Simulation summary

formula, space group, system, functional, remark, result
tetragonal CaRhGeSi2, "I4mm, tetragonal", "neutral Ge vacancy (VGe), 25-atom cell", r²SCAN, -, density of states within about 0.4 eV of the Fermi energy 0.389 states/eV per atom
monoclinic TiSn2TaSe3S5, "Pm, monoclinic", -, r2SCAN+D3(BJ), -, E_form -0.86 eV per atom
cubic Pd2P, "Fm-3m, cubic", "(111)-oriented surface, 9.8 Å film", PET-OMat-S (machine-learned potential), -, surface energy γ 0.58 J m-2
monoclinic RhPoAt, "C2/m, monoclinic", "freestanding sheet, 3 layers", N12-SX, -, computed band gap 0.70 eV
monoclinic Ge5Si11, "Cm, monoclinic", -, r²SCAN, -, computed max. energy gap near E_F 0.745 eV; computed energy of the lowest unoccupied state relative to the highest occupied state 0.745 eV
orthorhombic Mo5RuAgAl, "Pmm2, orthorhombic", "substitutional Si on the Al site (SiAl), 1 in 4", optPBE-vdW, -, density of states within about 0.4 eV of the Fermi energy 0.637 states/eV per atom
orthorhombic RuPdAl2, "Cmmm, orthorhombic", -, r²SCAN, -, lattice parameter along the a axis 4.292 angstrom; lattice constant b 4.295 angstrom; unit cell dimension c 5.927 angstrom; density ρ 7.947 g/cm^3; mean nearest-neighbour distance 2.581 angstrom; average distance from Al to its 14 nearest neighbors 2.782 angstrom
orthorhombic Sr3In2P4, "Pnnm, orthorhombic", "(001)-oriented surface, 8.6 Å film", SevenNet-l3i5 (machine-learned potential), -, surface energy γ 0.72 J m-2
gamma-TiAl, P4/mmm, "Cr substituting for Al, 1 in 16", PET-OMat-S (machine-learned potential), -, substitution energy 1.02 eV
monoclinic LuBiO4, "P2/c, monoclinic", "(001)-oriented surface, 8.1 Å film", HSE06, -, electron affinity (EA) 6.01 eV
tetragonal TaNb2Mo3, "P4/mmm, tetragonal", "(110)-oriented surface, 6.8 Å film", HSE06, doubtful: it includes the strain energy of another functional's geometry, surface energy γ 3.05 J m-2
orthorhombic TiRuSi, "Pnma, orthorhombic", "substitutional As on the Si site (AsSi), 1 in 8", r2SCAN+rVV10, doubtful: it includes the strain energy of another functional's geometry, substitution energy 0.11 eV
chalcopyrite MgSiP2, "I-42d, tetragonal", "substitutional Sn on the Mg site (SnMg), 1 in 10", GGA-PBEsol, -, substitution energy 2.39 eV
triclinic InAl3AsSb3, "P1, triclinic", "substitutional S on the As site (SAs), 1 in 4", revTPSS, doubtful: it includes the strain energy of another functional's geometry, substitution energy 0.27 eV
epsilon-TaN, "P-62m, hexagonal", "substitutional Ca on the Ta site (CaTa) (3-fold site), 1 in 18", r²SCAN, -, lattice parameter along the a axis 5.224 angstrom; unit cell dimension c 2.914 angstrom; ⟨d⟩ from the doped site to its 3 NNs 2.193 angstrom; relative change in mean atomic volume 1.073 %
In8P3AsSb4, Pm, "neutral As-on-Sb antisite (site 1 of 4), 32-atom cell", HSE12, -, computed energy of the lowest unoccupied state relative to the highest occupied state 0.097 eV
rhombohedral Ga2Al2N3P, "R3m, rhombohedral", "(11-20)-oriented surface, 8.2 Å film", r²SCAN, -, surface energy γ 0.98 J m-2
MgGeSbAs, I212121, -, HSE06, -, "E_mix (ref. MgGeAs2 and MgGeSb2, both I-42d) 23.49 meV atom⁻¹"
trigonal Ga2Al4AsSb5, "P3m1, trigonal", -, r²SCAN, -, lattice parameter along the a axis 4.303 angstrom; unit cell dimension c 21.04 angstrom
triclinic Hf2Zr5TaN8, "P1, triclinic", "substitutional O on the N site (ON) (site 8 of 8), 1 in 16", r²SCAN, -, substitution energy -1.75 eV
K2NaNbSe4, -, "thin film exposing the (100) face, about 12 Å thick (on the ordered crystal's own axes), with Te for the outermost Se", GGA-PBEsol, -, electron affinity (EA) 4.28 eV
rhombohedral YSc2Pd4In, "R-3m, rhombohedral", -, r²SCAN, -, lattice parameter along the a axis 4.714 angstrom; unit cell dimension c 23.15 angstrom; density ρ 8.043 g/cm^3; mean nearest-neighbour distance 2.814 angstrom; smallest interatomic separation 2.785 angstrom
orthorhombic HfAuIn, "Cmcm, orthorhombic", "(001)-oriented surface, 6.8 Å film", r2SCAN+SOC, doubtful: it includes the strain energy of another functional's geometry, surface energy γ 1.34 J m-2
Au2Cu, I4/mmm, "(001) surface, 5.5 Å film", EAM (force field), -, surface energy γ 1.11 J m-2
BaAu2AgGa, I-4m2, "(100) surface, 8.9 Å film", SCAN+rVV10, doubtful: it includes the strain energy of another functional's geometry, surface energy γ 0.90 J m-2
In2Al2PSb3, Cm, -, HSE06, -, lattice parameter along the a axis 14.53 angstrom; lattice constant b 4.381 angstrom; unit cell dimension c 7.553 angstrom; density ρ 4.767 g/cm^3; mean nearest-neighbour distance 2.568 angstrom; angle between the a and c axes of the conventional cell 99.80 degrees
monoclinic Sc2Se3, "P21/m, monoclinic", "(100)-oriented surface, 13.0 Å film", revTPSS, -, electron affinity (EA) 5.46 eV
tetragonal La2Cu3Ga4Al, "P-4m2, tetragonal", "neutral Ga vacancy (VGa) (site 2 of 3), 30-atom cell", HSE06, -, density of states within about 0.4 eV of the Fermi energy 0.417 states/eV per atom
Co4GaSe8, F-43m, -, r²SCAN, -, lattice parameter along the a axis 10.05 angstrom; density ρ 6.129 g/cm^3; mean nearest-neighbour distance 2.369 angstrom; smallest interatomic separation 2.340 angstrom
monoclinic SrCuO2, "P21/m, monoclinic", -, GGA-PBEsol, -, volume per atom 14.1 Å³ per atom
rhombohedral MgSc4ZnO8, "R3m, rhombohedral", "substitutional Li on the Zn site (LiZn), 1 in 4", r²SCAN, -, lattice parameter along the a axis 6.215 angstrom; unit cell dimension c 14.86 angstrom; ⟨d⟩ from the doped site to its 4 NNs 2.095 angstrom; relative change in mean atomic volume 0.274 %
tetragonal Ga4N2AsSb, "P-4m2, tetragonal", "substitutional Te on the Sb site (TeSb), 1 in 4", mBEEF, doubtful, density of states within about 0.4 eV of the Fermi energy 0.163 states/eV per atom